Computed values

At the r2SCAN+rVV10 on rescaled r2SCAN geometries level, Cl migration by the interstitial mechanism in VN (space group P-6m2) (at rest Cl takes a site of N and pushes that atom out) (remark: not checked against measurements; the lowest interstitial has a host atom off its site, which may take a high barrier to reach; in the undisturbed crystal it would dissolve less, bind to vacancies much more strongly and perhaps move faster; the small cell strains the interstitial, raising its energy; the small cell strains the saddle, raising its energy; a lower path may have been missed) shows an activation energy for migration along [001] neglecting zero-point energy of 5.12 eV and a migration energy Em along [001] including r2SCAN ZPE of 5.12 eV. At the r2SCAN level, β-Ga2O3 (C2/m) with I on 5.56% of the O sites (3.2×10²¹ cm⁻³) (periodic array of neutral dopants, site beside 3 Ga (1 of them tetrahedral), at the undoped r2SCAN lattice, no spin-orbit coupling) (remark: not checked against measurements; the valence band edge is ill-defined) shows a doping shift ΔEv of the lowest-energy component of the split VB edge of -0.269 eV, a spectral weight carried by the lowest component of the split valence band maximum of 47 %, a shift of the second-lowest VBM sublevel (doped − undoped) of 1.016 eV and a second-lowest-sublevel spectral weight of the split valence band edge Ev of 27 %. At the r2SCAN level, a defect pair of a substitutional S impurity at the As site and a substitutional Zn impurity at the Ga site in GaAs (global-minimum configuration found for each charge state) shows a lowest eigenvalue of the elastic dipole tensor in charge state 0 (positive for lattice expansion) of -2.4 eV, an intermediate principal elastic dipole component, charge 0 (sign convention: positive = expansive) of -2.1 eV and a largest principal value of the elastic dipole tensor in charge state 0 (positive for lattice expansion) of -2.1 eV. At the HISS level, a regular Si-O bond in the interfacial region of orthorhombic HfO₂(100) on amorphous SiO₂ (0.6 Å into the amorphous SiO2 from interface 1, total charge 0, reaction: among the atoms of Si-O + H2O, a step that breaks Hf-O, Hf-O and O-H and forms Hf-O and O-H) (remark: one path at one site in one model; not checked against measurements) shows a reaction energy ΔEr (EFS − EIS) of 1.57 eV. According to r2SCAN+rVV10, an isolated Cu atom adsorbed at the B-type ledge of Re(0001) (triangular microfacet geometry) has a nearest-neighbor Re distance at the step foot of 2.50 Å, a Bader charge at the step's foot of -0.05 e and an absolute value of the Hirshfeld magnetic moment at the step's foot of 0.00 μ_B. At the r2SCAN with a full core hole level, an O atom (of a hydroxyl; neighbours Ga at 1.92 Å (which has 4 O), Ga at 1.95 Å (5 O); H at 0.993 Å; 0.99 Å from the defect) at interstitial H (charge +1; as a hydroxyl; nearest metals Ga at 2.3 Å, Ga at 2.4 Å, Ga at 2.7 Å, Ga at 2.9 Å and Ga at 3.0 Å) in amorphous Ga-Zn oxide (Ga:Zn = 5:1) (1 eV broadening, energy scale calibrated to ZnO's measured peak) (remark: not checked against measurements; a learned potential made the glass) shows an O K-edge absorption cross section at the 1st of 2 peaks of 0.92 Mb and a σ_abs at O K-edge peak 2 of 2 of 1.52 Mb. At the rev-vdW-DF2 level, an adlayer of NH on Al/Cu-terminated η2-CuAl(001) (axes b < c < a) (1.23 nm² cell) (remark: not checked against measurements; the surface itself rearranges; may be far too high, as forms that rebuild the surface were set aside) shows an average formation energy per adsorbate at a coverage of 10.6 nm⁻², relative to gas-phase NH₃ and H₂ of -0.61 eV. At the RPBE//r2SCAN+rVV10 level, the reaction 1/2 F2(g) → F(surface) on initially clean Ag(100) after adsorption of 24.1 F atoms per nm² (in-plane supercell area: 1.33 nm2) (remark: r2SCAN+rVV10 missed its lab check; a rebuilt layer, which a real surface needn't reach) shows an average reaction energy from zero to this coverage of -1.94 eV and a mean ΔE_rxn from 18.1 nm⁻² up to this coverage of -1.65 eV. At the HSE06 level, V_O with added H near the a-HfO₂/a-Al₂O₃ interface (0.1 Å from interface 1 on the amorphous Al₂O₃ side) (remark: one site in one model) shows a H–Al bond length, the shortest bond of the H atom, in charge state +1 of 1.722 Å and a partial charge of the hydrogen atom from intrinsic atomic orbitals, charge state +1 of -0.29 e. According to HSE06, interstitial O near the interface of SiO2 on the polar faces of 4H-SiC (7.2 Å into the 4H-SiC from interface 1, the Si face, (0001), of 4H-SiC against SiO2, bonded to 1 C + 2 Si at charge +2, bonded to 4 Si at charge -2, Fermi level at the VBM of 4H-SiC, against O2 molecules) (remark: one site in one model; not checked against measurements) has a formation energy of the defect with charge q = +2 of 0.97 eV, a formation energy of the defect with charge q = 0 of 1.04 eV, a formation energy of the defect with charge q = -1 of 5.18 eV and a formation energy of the defect with charge q = -2 of 6.09 eV. At the PBEsol on rescaled r2SCAN geometries level, Ru₂Al₃ (space group I4/mmm, no. 139) shows a bulk DOS at the Fermi level of 0.255 states/(eV atom). According to HSE06, V_O near the SiO₂/Si₀.₇₅Ge₀.₂₅(110) interface, Si₀.₇₅Ge₀.₂₅ strained to Si (interface 1, 0.7 Å into a-SiO₂, site CN = 2 (Si), εF at VBM of Si₀.₇₅Ge₀.₂₅, μ set by the O₂ molecule) (remark: one site in one model; not checked against measurements) has a formation energy of the defect with charge q = 0 of 4.96 eV. According to r2SCAN, a single H substituting for one O in amorphous Sn–Zn oxide of composition Sn:Zn = 1:1 (remark: a learned potential made the glass; not checked against measurements; only 4 of 12 sites gave a value) has a σ(Ea,min) over sites for a single metal-to-metal H hop, q = +1 of 0.39 eV. At the RPBE//rev-vdW-DF2 level, H loss from adsorbed SiH₃CH₃ to give SiH₂CH₃* and H* on the Ni/Si termination of NiSi(111) after preadsorption of 5.2 CH₃/nm² (periodic surface cell of 1.16 square nanometres) (remark: DFT didn't follow the whole path) shows an activation barrier for the back reaction starting from separately adsorbed products of 0.52 eV and a change in apparent activation energy relative to the clean surface, both measured from the gas phase of 0.78 eV. At the LAK on r2SCAN geometries level, a Zn atom (bonded to 4 O; 3.31 Å from the defect) at an O vacancy with one H 3.1 Å away (charge -1; as H on metal; the missing O was bonded to 1 In, 1 Ga and 2 Zn; the metals nearest to the vacant site are In at 1.7 Å, In at 2.1 Å, Zn at 2.2 Å, Ga at 2.7 Å and Zn at 3.2 Å) in a-In–Ga–Zn–O with cation ratio In:Ga:Zn = 1:1:2 (remark: such values missed their lab check; a learned potential made the glass; metals trap two of the electrons, and in HSE06 such forms are almost never as stable as charge +1; includes a lasting rearrangement of the glass) shows a QCC C_Q for Zn-67 of 18.0 MHz. At the level of a mean-field microkinetic model on RPBE//rev-vdW-DF2 (worse than guessing on published processes), TiCl₄/Si₃H₈ thermal ALD of TiSi₂ on Si/Ti-terminated C54-TiSi₂(131) (a < b < c axes) (doses: 10 Pa for 2 s then 100 Pa for 10 s, with 5 s purges) (remark: this model missed its lab check; some by-products' volatility is assumed; etching; that may be false, as this functional puts deposition too far uphill; the amount may depend on the film's assumed reach) shows a net Si atom uptake per ALD cycle at 400 °C of -0.55 atoms/nm² and a net Ti atom uptake per ALD cycle at 400 °C of -0.27 atoms/nm². At the r2SCAN on r2SCAN+rVV10 geometries level, intact adsorbed H2O2 on clean GaN(101̄0) surface (adsorbate coverage of 1.01 per nm²) (remark: at best metastable, as a reacted form is lower) shows a vacuum level with the adsorbate relative to that of the adsorbate-free surface of -0.20 eV. According to r2SCAN, Ir diffusion via vacancies in NbSi₂ (space group P6₂22, no. 180) (substitutional on the Si site, paired with V_Si) has a Bader charge on Ir at the saddle point of -1.39 e, an Ir magnetic moment at the saddle point of 0 μ_B, a transition-state relaxation volume of 4.2 Å³, a d_min(Ir-Si) at the TS of 2.45 Å and a d_min(Ir-Nb) at the TS of 2.66 Å. According to rev-vdW-DF2, CH3CH2O adsorbed on Ir(111) precovered with 1.9 (MeCp) per nm² (1.61 nm² cell) has an adsorbate net charge from Bader charge analysis of -0.45 e, a ΔΦ_ads of -0.12 eV and a highest unscaled harmonic adsorbate frequency ω_max of 2995 cm^-1. According to r2SCAN, a defect pair of a substitutional Al impurity at the Hf site and a substitutional W impurity at the Hf site in monoclinic HfO₂ (space group P2₁/c, no. 14) (global-minimum configuration found for each charge state) (remark: the supercell may bias an open shell's anisotropy; not checked against measurements) has a rate of change of the formation energy with equibiaxial tensile strain in (001), charge -1, Fermi level at the top of the valence band of 188 meV/% and a dE_f/dε (uniaxial stress ∥ [100], tensile ε > 0, q = -1, EF = E_VBM) of -11 meV/%. At the r2SCAN ΔSCF level, a substitutional Ga impurity at the P site in InP (charge +4, atom: Ga with 3 P at 2.70 Å and 6 In at 3.07 to 3.41 Å, part of the defect) (remark: such values missed their lab check, which had only other elements; one k-point can split like atoms by about 0.3 eV; less sure, as charge may have moved towards the hole) shows a Ga 2p core-level shift with respect to Ga_P in the -2 charge state of 3.76 eV and a final-state contribution to the Ga 2p core-level shift relative to Ga on the P site in charge state -2 of 0.42 eV. At the ωB97M-V/C-PCM//B3LYP-D4 level, the aqueous reaction HF + Si(NH2)(SiH3)2(NHSiH3) → SiH3(NH2) + SiF(NH2)(SiH3)2 (undissociated molecules at 1 mol/L in pure water, no explicit solvent) (remark: checked against only a few measurements) shows a ΔG_rxn at 25 °C of -76.7 kJ mol⁻¹. According to PBEsol on HSE06 geometries, a substitutional Ni impurity at the Mg site in MgO (charge +1, spin 1/2, about D4h symmetry, nucleus: Mg with 6 O at 2.07 to 2.31 Å, 4.25 Å from the atom with the most spin, mean of 4 alike) (remark: the isotropic part lacks core polarization) has a ²⁵Mg isotropic hyperfine coupling constant of -0.47 MHz and a ²⁵Mg axial hyperfine parameter b (A∥ = a + 2b) of -0.08 MHz. At the r2SCAN ΔSCF on HSE06 geometries level, a Si atom (bonded to 1 O at 1.67 Å, 2 N at 1.73 to 1.77 Å and 1 Si at 2.36 Å; 1.3 Å from the defect's centre; 1.1 Å into the amorphous Si2N2O from the interface) at an O vacancy (charge 0; 0.5 Å into the amorphous Si2N2O from the interface) in a stack of Si₂N₂O/Si(001) interface (remark: atoms' shifts narrowly missed their lab check; one small model of the interface; the frozen core made Si's shifts 12% too large in test molecules) shows a Si 2p chemical shift relative to the same atom in the absence of the defect of -0.62 eV.